Simulation summary

Formula; Space group; System; Functional; Remark; Result; experimental value
Al1 Ta5 W4 (110) surface; P4/mmm; 6.9 Å slab; DFT (PBEsol); doubtful; DOS within ~0.2 eV of EF 0.927 states/eV per atom; -
Al1 Cu1 Pt2; Pmmm; Li_Cu defect, site fraction 1/8; DFT (r2SCAN); -; ΔE_sub -0.94 eV; -
Ag1 La3 Mg2; P4/mmm; -; PET-OMAD-S (machine-learned potential); -; "C11 44.91 GPa; C12 44.68 GPa; C13 34.18 GPa; C33 37.61 GPa; C44 23.41 GPa"; -
NbRu2Al; Fm-3m, no. 225; Bi-on-Al substitution, substituted fraction x = 1/8; DFT (PBEsol); -; ΔE_sub 3.63 eV; -
rutile MgF2; P42/mnm; -; hybrid DFT (HSE06); -; K0 101 GPa; bulk modulus = 101.32 GPa (tetragonal)
Mo10 Nb1 Ta1 W4; P4/mmm; -; TM; -; E_f -0.07 eV per atom; -
Mo2 Ti1 (110) surface; I4/mmm; 11.0 Å slab; MVS; -; DOS within ~0.2 eV of EF 0.796 states/eV per atom; -
Au5Cu2; C2/c; -; DFT (PBEsol); without LO-TO splitting; highest Γ-point phonon frequency 174 cm⁻¹; -